With r2SCAN, we obtain for a Ga atom (bonded to 4 O at 1.81 to 1.87 Å) in amorphous indium gallium oxide with an atomic In:Ga ratio of 1:2 (melt-quench model no. 4, without defects) (remark: such values missed their lab check; a learned potential made the glass) a C_Q (e²qQ/h) of ⁷¹Ga of 18.6 MHz and an electric field gradient asymmetry parameter of 0.29. Calculations on a Ga atom (bonded to 4 O at 1.83 to 1.87 Å) (the lower in coupling of 2 such) in amorphous mixed oxide of indium, gallium and zinc in the atomic proportions 1:3:6 (melt-quench model no. 7, without defects) with r2SCAN (remark: such values missed their lab check; a learned potential made the glass) yield a C_Q (e²qQ/h) of ⁷¹Ga of -7.4 MHz and an electric field gradient asymmetry parameter of 0.49. Calculations on a Ga atom (bonded to 5 O at 1.84 to 2.10 Å) in amorphous indium gallium oxide with an atomic In:Ga ratio of 1:5 (melt-quench model no. 6, without defects) with HSE06 on r²SCAN geometries (remark: such values missed their lab check; a learned potential made the glass) yield a C_Q (e²qQ/h) of ⁷¹Ga of -15.1 MHz. Calculations on a Ga atom (bonded to 4 O; 2.21 Å from the defect) at an O vacancy with one H 2.0 Å away (charge -1; as H on metal; the missing O was bonded to 3 Ga; the metals nearest to the vacant site are Ga at 1.2 Å, Ga at 1.5 Å, Ga at 2.9 Å, Ga at 3.3 Å and Ga at 3.5 Å) in amorphous gallium zinc oxide with an atomic Ga:Zn ratio of 5:1 with r2SCAN (remark: such values missed their lab check; a learned potential made the glass; metals trap two of the electrons; includes a lasting rearrangement of the glass) yield a C_Q (e²qQ/h) of ⁷¹Ga of -15.9 MHz and an electric field gradient asymmetry parameter of 0.86.